deprotonation of [Ge(C2O4)(OH)2(H2O)2] to [Ge(C2O4)(OH)3(H2O)]⁻ and H⁺ in aqueous solution, ligand, in any protonation state: oxalate by ωB97M-V/C-PCM//B3LYP-D4 with no outer waters and a literature proton hydration energy (remark: the same calculation in ωB97M-V/SMD missed its lab check) -> pKa at 25 °C -6.4
reaction [In(C2HO4)(H2O)6]²⁺ ⇌ [In(C2O4)(H2O)4]⁺ + 2 H2O + H⁺ in aqueous solution, ligand, in any protonation state: oxalate by DLPNO-CCSD(T)/CBS//B3LYP-D4 plus ωB97M-V/SMD solvation with no outer waters and a literature proton hydration energy (remark: the same calculation in ωB97M-V/SMD missed its lab check; the method's mean absolute error on like measurements is 4.4 log units) -> pKa at 25 °C -10.4